| Formula | Space group | Method | Density of electronic states g(E) within roughly 0.2 eV on either side of the Fermi level [states/eV per atom] |
|---|---|---|---|
| Mg2Co3Pd3C2 | P-4m2 | DFT-PBEsol | 0.567 |